When Li3HfV2Se6 [C2/m] is calculated with r2SCAN shifted to the HSE06 gap, the theoretical absorption onset energy minus bandgap is 0.03 eV, the E_onset (direct absorption, α = 10/μm) is 1.38 eV, the direct contribution to the absorption coefficient at 589 nm is 0.64 per μm and the ideal solar cell efficiency for a 0.5 μm thick absorber with direct absorption only is 27.5 %.
We ran r2SCAN with HSE06 band edges on Al_Hf in ordered Hf0.75Ti0.25O2 [P-1, No. 2] (most favourable growth environment for this defect, position 2i, (x, y, z) = (0.22, 0.29, 0.48)) and found that its defect formation energy at the valence band maximum (q = +1) is 1.09 eV and its defect formation energy at the valence band maximum (q = -1) is 3.44 eV.
When the Ge2Sb2Te5 (0001)/Bi2O2Se (103) heterojunction is calculated with r2SCAN+rVV10 with HSE06 band edges (remark: this method missed its lab check), the CBO (Ge2Sb2Te5 − Bi2O2Se) is 0.11 eV.
We ran r²SCAN on the 193Ir Mössbauer spectrum of BaIrV2O8 [P-3, No. 147] and found that its Mössbauer quadrupole splitting of iridium is 5.17 mm/s, its Vzz at the Ir nucleus is 33.5 ×10²¹ V/m² and its EFG asymmetry parameter η at the Ir site is 0.00.
We ran r2SCAN+rVV10 with HSE06 band edges on Mn_Sn in ZnSnSbAs [Cc, No. 9] (at the chemical potential limit most favorable to the defect) (remark: further charges may be stable) and found that its defect formation energy at mid-gap is 0.93 eV.
We ran r²SCAN on Rb2BiMg3F12 [R-3m, No. 166] and found that its formation energy relative to the convex hull is 82 meV/atom, its cohesive energy Ec is 4.26 eV atom⁻¹, its theoretical density is 3.89 g/cc and its ΔHf (incl. SOC) is -3.146 eV atom⁻¹.
When Hf4MnIr3 [I4/mmm, No. 139] is calculated with r²SCAN, the Vzz at the Hf nucleus is 5.52 ×10²¹ V/m² and the Vzz at the Mn nucleus is -0.02 ×10²¹ V/m².
When holes in YBi2InO6 [P21/c, No. 14] is calculated with r2SCAN + spin-orbit coupling, the maximum PF/τ at 600 K is 27 ×10¹⁰ W/(m K² s) and the maximum PF/τ at 900 K is 28 ×10¹⁰ W/(m K² s).
When holes in ordered Mg0.2Zn0.8Se [P3m1, No. 156] is calculated with r2SCAN + spin-orbit coupling, the Seebeck coefficient S at T = 900 K and doping concentration 1e+18 cm⁻³ is 648 uV/K, the Seebeck coefficient S at T = 900 K and doping concentration 1e+19 cm⁻³ is 451 uV/K, the Seebeck coefficient S at T = 900 K and doping concentration 1e+20 cm⁻³ is 264 uV/K and the Seebeck coefficient S at T = 900 K and doping concentration 1e+21 cm⁻³ is 121 uV/K.
When Ti6IrPd [I4/mmm, No. 139] is calculated with r²SCAN, the number of electrons per f.u. not assigned to any atom is 0.37.
When Co3IrSb12 [R-3, No. 148] is calculated with r²SCAN, the Vzz at the Ir nucleus is -3.26 ×10²¹ V/m², the EFG asymmetry parameter η at the Ir site is 0.00, the magnitude of CQ(Ir) is 64.2 MHz and the highest ν_NQR(Ir) is 32.1 MHz.
When the (Al_Si–C_O) defect complex in quartz (silicon dioxide) [P3221, No. 154] is calculated with HSE (remark: Al_Si–C_O(0) is lower with its parts further apart; Al_Si–C_O(-1) is lower with its parts further apart), the (0/1-) charge transition level above the VBM is 3.68 eV and the (0/1-) charge transition level below the CBM is 4.13 eV.
We ran HSE06 + spin-orbit coupling on holes in BaCaAlF7 [P2/c, No. 13] (remark: The holes are so heavy that they may hop rather than move in bands, which the calculation assumes) and found that its Seebeck coefficient S at T = 900 K and doping concentration 1e+18 cm⁻³ is 840 uV/K, its Seebeck coefficient S at T = 900 K and doping concentration 1e+19 cm⁻³ is 641 uV/K, its Seebeck coefficient S at T = 900 K and doping concentration 1e+20 cm⁻³ is 443 uV/K and its Seebeck coefficient S at T = 900 K and doping concentration 1e+21 cm⁻³ is 252 uV/K.
When KIrHCl6 [P1] is calculated with r2SCAN+rVV10, the magnitude of the Ir spin magnetic moment with spin-orbit coupling is 0.37 μB.
We ran r2SCAN+rVV10 on Ag(111) on Sr-ended SrVO3(001) (cubic perovskite structure) and found that its interfacial distance is 3.15 Å.
We ran r²SCAN on SrAuSn [P-6m2, No. 187] and found that its daylight transmittance of a 10 nm film is 46 %.